Calculated properties

With GGA-PBEsol, we obtain for monoclinic B3 Ga1 In2 N6 (Cm) a mean bond length between the B site and its 4 nearest neighbours of 1.672 Å.

With GGA-PBEsol, we obtain for monoclinic Al2 B2 N3 P1 (Pm) a mean bond length between the B site and its 4 nearest neighbours of 1.783 Å.

Calculations on monoclinic B1 In1 N2 (Cm) with GGA-PBEsol yield a mean bond length between the B site and its 4 nearest neighbours of 1.691 Å.

Calculations on monoclinic B4 N6 Sc1 Y1 (Cm) with r²SCAN yield a mean bond length between the B site and its 4 nearest neighbours of 1.601 Å.